First-principles data

[GGA-PBE] matlockite-type SrFCl, ε_biax = -2.4% in the (001) plane: mean electron effective mass = 0.57 electron masses